Computed values

r2SCAN+rVV10 run on rhombohedral Cu3TaTe3S (R3m) finished: me* (∥ ab) = 0.98 m0, conduction-band effective mass along c = 1.2 m0
r2SCAN+rVV10 run on tetragonal BaAl2Te4 (I4/m) finished: zz component of the Ba electric-field-gradient tensor in its principal axis system = 14.0 ×10²¹ V/m², electric field gradient asymmetry η at the barium nucleus = 0.00, unsigned quadrupole coupling constant (QCC) of Ba = 79.6 MHz, highest-frequency Ba NQR line = 39.8 MHz, zz component of the Al electric-field-gradient tensor in its principal axis system = 0.017 ×10²¹ V/m², electric field gradient asymmetry η at the aluminum nucleus = 0.00
DFT-r2SCAN run on Ba2Gd(CO3)2F3 (Pbcn) finished: avg. Bader charge (Ba) = 1.72 e, avg. Bader charge (Gd) = 2.28 e, avg. Bader charge (C) = 2.36 e, avg. Bader charge (O) = -1.33 e, avg. Bader charge (F) = -0.83 e
r2SCAN+rVV10 run on tetragonal Tl2NbBr4F2 (I4/mmm) finished: energy above the hull (EAH) = 0.0 meV per atom, E_coh per atom = 3.79 eV per atom, crystallographic density Dx = 5.92 g/cm3, formation energy per atom including spin-orbit coupling = -1.613 eV per atom
DFT-r2SCAN run on rhombohedral PbMg(BO3)2 (R-3) finished: distance between the nearest boron and oxygen atoms = 1.38 Å, distance between the nearest magnesium and oxygen atoms = 2.10 Å, distance between the nearest lead and oxygen atoms = 2.19 Å
DFT-r2SCAN run on monoclinic CrFeAs4 (P2/m) finished: plasma frequency ωp = 1.44 eV, vF,rms = 1.76 ×10⁵ m/s, bulk resistivity × electron mean free path = 54.4 ×10⁻¹⁶ Ω m², lowest plasma frequency ωp = 0.81 eV, ωp,max = 1.90 eV, product of resistivity and electron mean free path along the most favourable axis = 34.5 ×10⁻¹⁶ Ω m²
DFT-r2SCAN run on orthorhombic Sc3IrGa5 (Amm2), Mössbauer signal from 193Ir nuclei finished: Ir isomer shift relative to Ir metal = 0.03 mm/s
DFT-r2SCAN run on triclinic Cs2Ru(NO)(C2O4)Cl3 (P-1) finished: zz component of the Ru electric-field-gradient tensor in its principal axis system = 3.31 ×10²¹ V/m², electric field gradient asymmetry η at the ruthenium nucleus = 0.64, unsigned quadrupole coupling constant (QCC) of Ru = 36.8 MHz, highest-frequency Ru NQR line = 10.3 MHz, zz component of the N electric-field-gradient tensor in its principal axis system = -2.73 ×10²¹ V/m², electric field gradient asymmetry η at the nitrogen nucleus = 0.14
r2SCAN+U run on orthorhombic FeSeO4 (Pnma) finished: net magnetization = 0.00 Bohr magnetons per atom
r2SCAN+rVV10 run on orthorhombic Rb3AsSe4 (Pnma) finished: atomic volume = 33.8 Å³/atom
DFT-r2SCAN run on cubic PrPt4In (F-43m) finished: bulk modulus K = 168 GPa
DFT-r2SCAN run on monoclinic Sr3Mg2P4 (C2/m) finished: Eg (r2SCAN, no SOC) = 0.08 eV